DFT results

Task: estimate the rev-vdW-DF2//r²SCAN+rVV10 result for the reaction N-H* + SiH2(NHtBu)2 → N-SiH(NHtBu)2* + H2 (first ligand exchange) on β-Si$_{3}$N$_{4}$(0001) with NH$_{2}$ at 6.0 × 10¹⁴ cm⁻² and NH at 6.0 × 10¹⁴ cm⁻² (in-plane supercell area of 1.50 nm²) (remark: r2SCAN+rVV10 missed its lab check on barriers; a higher saddle may lie on the way).
Answer: energy barrier relative to the adsorbed reactants 1.34 eV, barrier height measured from the separated reactants 0.78 eV, reverse barrier from the adsorbed products 1.87 eV and effective barrier with desorption included (largest climb from any state to a later one along the reaction path) 1.34 eV

Q: What does HSE06-D3(BJ)//r²SCAN+rVV10 give for the reaction RuCpEt(CO)2 → Ru(C5H5)Et(CO)* + CO (RuCpEt(CO)2 = dicarbonyl(cyclopentadienyl)(ethyl)ruthenium) on methylated a-SiO$_{2}$ (SiOCH model) with 2.8 Si-CH$_{3}$ and 1.4 OH per nm² (A = 1.45 nm² per cell) (remark: r2SCAN+rVV10 missed its lab check on barriers; one patch of a glass that a learned potential made; the slab may have a lower form)?
A: The activation energy from the adsorbed state is 2.25 eV and the energy of the transition state with respect to the separated reactants is 1.40 eV.

Task: estimate the r²SCAN+rVV10 result for the reaction [C5H7O2]* + Ru(EtCp)2 → EtCp* + [C5H7O2]Ru(EtCp)* (Ru(EtCp)2 = bis(ethylcyclopentadienyl)ruthenium) at a full inhibitor layer of acetylacetone (enol) (bound by Hacac + OH* → C5H7O2* + H2O; 3.6 per nm²) on amorphous Al$_{2}$O$_{3}$ with 7.2 OH per 100 Å² of surface (A = 1.11 nm² per cell) (remark: not checked against measurements; a surface atom is drawn up, over an unknown barrier; crowded by its periodic images; from a constrained structure, not a true saddle; one patch of a glass that a learned potential made; the slab has a lower form).
Answer: activation energy from the adsorbed state 4.34 eV

Q: What does r²SCAN+rVV10 give for the reaction P (second layer) + Si (top layer) → P (top layer) + Si (second layer) (direct exchange between the top two layers; the two bonded atoms swap places directly, with no adatom or vacancy to help) on clean strained-Si (001) surface (2×1, +1.5% in-plane strain) (A = 2.44 nm² per surface cell) (remark: not checked against measurements; a bare dimer is flat rather than buckled in some state; a higher saddle may lie on the way; its electronic state is in doubt; on this stretched face a flat dimer may be lower)?
A: The E$_{act}$ is 1.47 eV, the reverse barrier height E$_{b}$,rev is 2.22 eV and the overall energy barrier (largest rise from any state to a later one) is 1.47 eV.